Simulation summary

Be3ZnCd2Se3Te3 (space group P31m) by DFT (PBEsol) (remark: doubtful) => one-third of the trace of the high-frequency dielectric tensor 7.448, long-wavelength index of refraction (isotropic average) 2.729
Ga2AlPAs2 (space group Imm2) by HLE16 => one-third of the trace of the high-frequency dielectric tensor 8.902, long-wavelength index of refraction (isotropic average) 2.984
Sc4Sb3AsO12 (space group R3m) by DFT (PBEsol) => one-third of the trace of the high-frequency dielectric tensor 4.644, long-wavelength index of refraction (isotropic average) 2.155, double refraction (n_e − n_o) -0.129
Zr4Au4AlGa3 (space group P-43m) by DFT (PBEsol) (remark: doubtful) => one-third of the trace of the high-frequency dielectric tensor 22.65, long-wavelength index of refraction (isotropic average) 4.759